DFT results

When Ge substituting for Pb in Li6PtPb2 (P-62m) (1 in 6) is calculated with DFT-LDA (remark: doubtful), the substitutional energy is -0.2 eV.
When Bi substituting for Mg in spinel MgGa2O4 (Fd-3m) (1 in 4) is calculated with GGA-PBE (remark: doubtful: it includes the strain energy of another functional's geometry), the substitutional energy is 6.6 eV.
We ran GGA-PBEsol on Bi substituting for Se in WMoSeTe3 (P3m1) (1 in 4) (remark: doubtful: it includes the strain energy of another functional's geometry) and found that its substitutional energy is 2.2 eV.
When Mo substituting for W in WSeTe (P63mc) (under -1.5% of biaxial strain in the (0001) plane, 1 in 8) is calculated with PET-OMat-S+D3(BJ) (machine-learned potential), the substitutional energy is -0.5 eV.
We ran DFT-LDA on Ta substituting for Mo (next to 3 S and 3 Te) in Mo2SSeTe2 (P3m1) (1 in 8) (remark: doubtful: it includes the strain energy of another functional's geometry) and found that its substitutional energy is -0.6 eV.
When yttrium at the hafnium position in ordered Hf$_{0.2}$Zr$_{0.8}$O$_{2}$ (I4/m) (1 in 4) is calculated with r2SCAN meta-GGA (remark: doubtful: it includes the strain energy of another functional's geometry), the substitutional energy is 2.2 eV.
We ran GGA-PBEsol on zirconium at the niobium position (site 1 of 2) in KLiNb$_{2}$O$_{6}$ (C2) (1 in 6) and found that its substitutional energy is 0.8 eV.
When nitrogen at the sulfur position (site 5 of 6) in NbS$_{3}$SeSn (Cm) (1 in 18) is calculated with r²SCAN+D3(BJ), the substitutional energy is 1.3 eV.
We ran PET-OMat-S (machine-learned potential) on Bi substituting for In in Mo3InSe3 (P63/m) (1 in 4) and found that its substitutional energy is 1.6 eV.
When cadmium at the aluminum position (site 3 of 6) in Al$_{6}$GaP$_{7}$ (Cm) (1 in 18) is calculated with PET-OMat-S+D3(BJ) (machine-learned potential), the substitutional energy is 1.7 eV.
We ran GGA-PBEsol on aluminum at the mercury position (site 2 of 5) in CdHg$_{5}$Te$_{6}$ (P1) (1 in 10) and found that its substitutional energy is -0.1 eV.
When tin at the antimony position (next to 1 Ga and 3 In) in AsGa$_{2}$InSb$_{2}$ (P3m1) (1 in 8) is calculated with r2SCAN meta-GGA, the substitutional energy is 0.7 eV.
When Ag substituting for Cu in ScCu2 (I4/mmm) (1 in 18) is calculated with revPBE (remark: doubtful: it includes the strain energy of another functional's geometry), the substitutional energy is 0.1 eV.
When Ga substituting for Sn (site 1 of 2) in Ni2CuSn (Amm2) (1 in 8) is calculated with r2SCAN meta-GGA (remark: doubtful: it includes the strain energy of another functional's geometry), the substitutional energy is -0.5 eV.
We ran GGA-PBE on tin at the arsenic position in As$_{2}$GeK$_{2}$ (C2/c) (1 in 12) and found that its substitutional energy is 1.2 eV.
We ran PET-MAD-S 1.6 (machine-learned potential) on indium at the lead position in CdPbS$_{2}$ (R$\bar{3}$m) (1 in 7) and found that its substitutional energy is 0.2 eV.
We ran rev-vdW-DF2 on P substituting for Te (next to 3 Bi) in GeBiSbTe4 (R3m) (1 in 16) and found that its substitutional energy is 0.9 eV.
When Pb substituting for Ga in zinc-blende GaP (F-43m) (1 in 16) is calculated with MACE-MPA-0 (machine-learned potential), the substitutional energy is 2.0 eV.
We ran rev-vdW-DF2 on gold at the germanium position in Bi$_{2}$GeTe$_{4}$ (R3m) (1 in 4) (remark: doubtful: it includes the strain energy of another functional's geometry) and found that its substitutional energy is 0.8 eV.
We ran PET-OMAD-S (machine-learned potential) on arsenic at the silicon position (next to 2 Si and 4 Ti) in ordered Hf$_{0.25}$Ti$_{0.75}$Si$_{2}$ (C2) (1 in 24) and found that its substitutional energy is 0.5 eV.
When bismuth at the silicon position (site 2 of 2) in ordered Si$_{0.5}$Ge$_{0.5}$ (I2$_{1}$2$_{1}$2$_{1}$) (1 in 16) is calculated with GGA-PBEsol, the substitutional energy is 1.4 eV.
When zirconium at the molybdenum position in hexagonal MoSi$_{2}$ (1 in 9) is calculated with GGA-PBE (remark: doubtful: it includes the strain energy of another functional's geometry), the substitutional energy is 0.1 eV.
When tellurium at the phosphorus position in Na3As-type Na$_{3}$P (1 in 6) is calculated with r2SCAN meta-GGA (remark: doubtful), the substitutional energy is -0.5 eV.
When lead at the indium position in AlInO$_{3}$ (R32) (1 in 8) is calculated with GGA-PBEsol, the substitutional energy is 2.8 eV.
We ran SevenNet-l3i5 (machine-learned potential) on lithium at the magnesium position in Ge$_{2}$MgO$_{6}$Zn (R3) (1 in 4) and found that its substitutional energy is 2.7 eV.
When arsenic at the tellurium position (site 5 of 7) in Mo$_{3}$SeTe$_{7}$W (P3m1) (1 in 28) is calculated with GGA-PBE (remark: doubtful: it includes the strain energy of another functional's geometry), the substitutional energy is 0.6 eV.
When boron at the carbon position in ordered Si$_{1.5}$Ge$_{0.5}$C (I$\bar{4}$m2) (1 in 10) is calculated with r2SCAN meta-GGA, the substitutional energy is -0.5 eV.
We ran DFT-LDA on Br substituting for Te (site 2 of 6) in HfZrSeTe3 (P3m1) (1 in 18) (remark: doubtful: it includes the strain energy of another functional's geometry) and found that its substitutional energy is -1.0 eV.
We ran PET-OMat-S (machine-learned potential) on silicon at the carbon position in C$_{2}$HfNb (P3m1) (1 in 18) and found that its substitutional energy is 1.9 eV.
When antimony at the germanium position in ordered Sn$_{0.5}$Ge$_{0.5}$ (P$\bar{3}$m1) (1 in 18) is calculated with GGA-PBE (remark: doubtful: it includes the strain energy of another functional's geometry), the substitutional energy is 0.1 eV.
When C substituting for N in BaSrNBr (R3m) (1 in 7) is calculated with PW91 (remark: doubtful: it includes the strain energy of another functional's geometry), the substitutional energy is 3.8 eV.
We ran GGA-PBE on niobium at the tungsten position in tetragonal O$_{3}$W (P4/ncc) (1 in 8) (remark: doubtful: it includes the strain energy of another functional's geometry) and found that its substitutional energy is 0.3 eV.